Within r2SCANh, TeSe2 (R-3m) (remark: doubtful) is found to have a calculated min. direct gap of 0.553 eV.